[DFT (r2SCAN)] Y5Ni2Al3 (space group Cmcm, No. 63): computed band gap = 0.0 eV
[r2SCAN's bands fitted to HSE06's (with spin-orbit coupling)] KBaPSe4 (space group Pnma, No. 62): band gap of the bands used, in HSE06 with spin-orbit coupling = 2.04 eV
[r2SCAN+D4] Bi4GeTe7 (space group P-3m1): formation energy = -0.2 eV/atom [expt.: formation enthalpy -191 kJ/mol, or -0.165 eV/atom]
[DFT-PBEsol] Cd3MnTe4 (space group I-42m, No. 121), temperature: 300: share of the heat-carrying phonons' scattering that is by four-phonon collisions at 300 K by the Boltzmann equation in PBEsol = 32.3 %, free path beyond which half of the heat is carried at 300 K by the Boltzmann equation in PBEsol = 192.0 nm
[DFT (r2SCAN)] Nb2VC2 (space group C2/m), (20-1) surface: surface energy = 2.1 J/m2
[DFT (r2SCAN)] Ni7Zn2Ga3 (space group Fmmm, No. 69): magnetic moment = 0.0 μB/atom
[DFT (r2SCAN)] K3Nb8O10F4 (space group P4mm, No. 99): computed band gap = 0.0 eV
[Meep, on r2SCAN] NaB6 (space group Pm-3m, No. 221): wire-grid extinction ratio at 365 nm = 0.8 dB, wire-grid transmittance at 365 nm = 94 %
[r2SCAN+rVV10] Nd3AlSe6 (110) surface (space group Cmc21, No. 36) (remark: 4f levels left out): ionization potential = 4.9 eV
[r2SCAN+rVV10] KAu3In4 (113) surface (space group P4/mmm, No. 123): surface energy = 0.7 J/m2
[DFT (r2SCAN)] Sr4Nb3O10 (space group I4/mmm, No. 139): density = 5.61 g/cm³, energy above competing phases = 11 meV/atom, cohesive energy = 6.30 eV/atom, states at Fermi level = 0.24 per eV per atom
[r2SCAN+rVV10] BaBi2O(BO3)2 (space group P63/m, No. 176): bulk modulus = 74 GPa